{"compound": "SrSbAs", "space_group": "Cm", "method": "r²SCAN+rVV10", "interband ε2 (0.5 eV)": 9.5, "interband ε2 (0.75 eV)": 11, "interband ε2 (1 eV)": 9.7, "interband ε2 (1.25 eV)": 8.6, "interband ε2 (1.5 eV)": 11, "interband ε2 (2 eV)": 11}
{"compound": "Ge₃Hf₃Ti₂", "space_group": "P6₃/mcm", "method": "r²SCAN", "interband ε2 (0.5 eV)": 44, "interband ε2 (0.75 eV)": 34, "interband ε2 (1 eV)": 24, "interband ε2 (1.25 eV)": 21, "interband ε2 (1.5 eV)": 18, "interband ε2 (2 eV)": 23}